{"compound": "wurtzite GaN", "space_group": "P63mc", "system": "Mg on Ga's site next to a vacancy of N, charge +1, spin 1/2, about Cs symmetry, nucleus: Ga with 4 N at 1.93 to 1.98 Å, 3.06 Å from the atom with the most spin, mean of 2 alike, the lower in isotropic coupling's size of 2 such", "method": "DD-PBE0 on HSE06 geometries", "remark": "this charge is never the stable one; rough, as it's sensitive to the k-mesh; the isotropic part lacks core polarization", "A_iso(⁶⁹Ga) [MHz]": 22.7, "b(⁶⁹Ga) (axial hf term, A∥ = a + 2b) [MHz]": 1.82}
{"compound": "tetragonal SrTiO3", "space_group": "I4/mcm", "system": "Cu on Ti's site, charge -1, spin 1, about C1 symmetry, nucleus: Ti with 6 O at 1.87 to 2.04 Å, 3.85 Å from the atom with the most spin, mean of 3 alike", "method": "PBEsol on HSE06 geometries", "remark": "not checked against measurements; some of the distortion may be the host's own", "e²qQ/h of ⁴⁷Ti [MHz]": 3.84}
{"compound": "fcc Cu(111) with a single O adatom per supercell", "system": "89 Å² surface cell", "method": "r2SCAN + Boltzmann transport", "remark": "this method missed its lab check", "diffusivity of surface scattering, 1 - p (0 if perfectly specular)": 0.445, "Δρ·d per surface, thick-film limit [μΩ cm nm]": 5.19, "cross section for diffuse scattering per defect [Å²]": 21.8, "increase in ρt over the clean surface, normalized to 1 defect per nm² [μΩ cm nm]": 2.54}
{"compound": "amorphous InGaZnO4", "system": "Zn atom (bonded to 4 O; 3.34 Å from the defect) at an O vacancy holding one H (charge -1; as H on metal; the missing O was bonded to 1 In, 2 Ga and 1 Zn; nearest metals Ga at 2.0 Å, Zn at 2.0 Å, Ga at 2.2 Å, In at 2.4 Å and Zn at 3.3 Å)", "method": "DFT-r2SCAN", "remark": "such values missed their lab check; a learned potential made the glass; it may ionize in a larger cell; metals trap two of the electrons, and in HSE06 such forms are almost never as stable as charge +1", "⁶⁷Zn quadrupolar coupling constant C_Q [MHz]": -21.9, "electric field gradient asymmetry parameter": 0.68}